DFT results

scalar-relativistic PBE0 predicts that a neutral Xe atom interacting with a neutral Ba atom in vacuum (lowest electronic state found, relative to the separate atoms) (remark: not checked against measurements) has an E_int at R = 3.75 Å of 0.140 eV, an E_int at R = 4 Å of 0.084 eV and an E_int at R = 4.4 Å of 0.030 eV.
scalar-relativistic PBE0 gives a system of two uncharged Sr atoms in free space (lowest electronic state found, relative to the separate atoms) (remark: not checked against measurements) an E_int at R = 3.5 Å of 0.447 eV, an E_int at R = 3.75 Å of 0.123 eV and an E_int at R = 4 Å of -0.057 eV.
scalar-relativistic ωB97M-V predicts that an isolated pair of neutral Si and Ta atoms (lowest electronic state found, relative to the separate atoms) (remark: not checked against measurements) has an E_int at R = 0.25 Å of 9582.9 eV, an E_int at R = 0.3 Å of 6079.9 eV, an E_int at R = 0.35 Å of 4061.4 eV, an E_int at R = 0.4 Å of 2824.2 eV, an E_int at R = 0.45 Å of 2012.6 eV and an E_int at R = 0.5 Å of 1454.1 eV.
scalar-relativistic Hartree-Fock predicts that a neutral Br atom interacting with a neutral Ru atom in vacuum (lowest electronic state found, relative to the separate atoms) (remark: not checked against measurements) has an E_int at R = 1.3 Å of 48.52 eV, an E_int at R = 1.4 Å of 31.50 eV, an E_int at R = 1.5 Å of 20.02 eV, an E_int at R = 1.6 Å of 12.43 eV, an E_int at R = 1.8 Å of 3.973 eV and an E_int at R = 2 Å of 0.204 eV.
scalar-relativistic CCSD(T) gives a neutral P atom interacting with a neutral In atom in vacuum (lowest electronic state found, relative to the separate atoms) (remark: not checked against measurements) an E_int at R = 0.25 Å of 7883.1 eV, an E_int at R = 0.3 Å of 5253.7 eV, an E_int at R = 0.35 Å of 3645.9 eV, an E_int at R = 0.4 Å of 2559.6 eV, an E_int at R = 0.45 Å of 1842.3 eV and an E_int at R = 0.5 Å of 1361.5 eV.
scalar-relativistic LDA predicts that a neutral Kr atom interacting with a neutral Tl atom in vacuum (lowest electronic state found, relative to the separate atoms) (remark: not checked against measurements; lacks spin-orbit coupling, which matters here) has an E_int at R = 3 Å of -0.073 eV, an E_int at R = 3.25 Å of -0.123 eV and an E_int at R = 3.5 Å of -0.114 eV.
scalar-relativistic PBE0 predicts that an isolated pair of neutral Ca and Pb atoms (lowest electronic state found, relative to the separate atoms) (remark: not checked against measurements) has an E_int at R = 0.3 Å of 9343.2 eV, an E_int at R = 0.35 Å of 6289.3 eV, an E_int at R = 0.4 Å of 4342.2 eV, an E_int at R = 0.45 Å of 3079.5 eV, an E_int at R = 0.5 Å of 2249.9 eV and an E_int at R = 0.6 Å of 1281.0 eV.
scalar-relativistic CCSD(T) predicts that a neutral N atom interacting with a neutral Al atom in vacuum (lowest electronic state found, relative to the separate atoms) (remark: not checked against measurements) has an E_int at R = 0.3 Å of 981.0 eV, an E_int at R = 0.35 Å of 680.3 eV, an E_int at R = 0.4 Å of 480.7 eV, an E_int at R = 0.45 Å of 346.2 eV, an E_int at R = 0.5 Å of 254.2 eV and an E_int at R = 0.6 Å of 145.3 eV.
scalar-relativistic PBE0 gives an isolated pair of neutral N and Sn atoms (lowest electronic state found, relative to the separate atoms) (remark: not checked against measurements) an E_int at R = 0.45 Å of 990.5 eV, an E_int at R = 0.5 Å of 733.7 eV, an E_int at R = 0.6 Å of 410.3 eV, an E_int at R = 0.7 Å of 239.7 eV, an E_int at R = 0.8 Å of 145.7 eV and an E_int at R = 0.9 Å of 91.23 eV.
scalar-relativistic LDA predicts that a neutral F atom interacting with a neutral Ne atom in vacuum (lowest electronic state found, relative to the separate atoms) (remark: not checked against measurements) has an E_int at R = 2.2 Å of -0.110 eV and an E_int at R = 2.4 Å of -0.081 eV.
scalar-relativistic LDA gives a neutral As atom interacting with a neutral Hg atom in vacuum (lowest electronic state found, relative to the separate atoms) (remark: not checked against measurements) an E_int at R = 0.35 Å of 9060.4 eV, an E_int at R = 0.4 Å of 6237.7 eV, an E_int at R = 0.45 Å of 4405.7 eV, an E_int at R = 0.5 Å of 3142.6 eV, an E_int at R = 0.6 Å of 1656.6 eV and an E_int at R = 0.7 Å of 942.0 eV.
scalar-relativistic r²SCAN gives an isolated pair of neutral Mg atoms (lowest electronic state found, relative to the separate atoms) (remark: not checked against measurements) an E_int at R = 1.4 Å of 12.04 eV, an E_int at R = 1.5 Å of 9.527 eV, an E_int at R = 1.6 Å of 7.594 eV, an E_int at R = 1.8 Å of 4.828 eV, an E_int at R = 2 Å of 3.051 eV and an E_int at R = 2.2 Å of 1.883 eV.
scalar-relativistic MP2 predicts that an isolated pair of neutral Xe and La atoms (lowest electronic state found, relative to the separate atoms) (remark: not checked against measurements) has an E_int at R = 0.9 Å of 528.2 eV, an E_int at R = 1 Å of 352.8 eV, an E_int at R = 1.2 Å of 175.5 eV, an E_int at R = 1.3 Å of 127.1 eV, an E_int at R = 1.5 Å of 67.97 eV and an E_int at R = 1.6 Å of 48.89 eV.
scalar-relativistic MP2 predicts that a neutral Sr atom interacting with a neutral Pd atom in vacuum (lowest electronic state found, relative to the separate atoms) (remark: not checked against measurements) has an E_int at R = 0.45 Å of 3543.9 eV, an E_int at R = 0.5 Å of 2553.0 eV, an E_int at R = 0.6 Å of 1441.3 eV, an E_int at R = 0.8 Å of 526.5 eV, an E_int at R = 0.9 Å of 316.2 eV and an E_int at R = 1 Å of 191.6 eV.
scalar-relativistic CCSD(T) predicts that a neutral Ag atom interacting with a neutral Ba atom in vacuum (lowest electronic state found, relative to the separate atoms) (remark: not checked against measurements) has an E_int at R = 1 Å of 287.3 eV, an E_int at R = 1.1 Å of 181.3 eV, an E_int at R = 1.2 Å of 116.1 eV, an E_int at R = 1.3 Å of 75.59 eV, an E_int at R = 1.4 Å of 49.84 eV and an E_int at R = 1.5 Å of 33.14 eV.
scalar-relativistic LDA predicts that an isolated pair of neutral H and In atoms (lowest electronic state found, relative to the separate atoms) (remark: not checked against measurements) has an E_int at R = 0.25 Å of 646.6 eV, an E_int at R = 0.3 Å of 439.4 eV, an E_int at R = 0.35 Å of 305.0 eV, an E_int at R = 0.4 Å of 215.3 eV, an E_int at R = 0.45 Å of 154.8 eV and an E_int at R = 0.5 Å of 113.4 eV.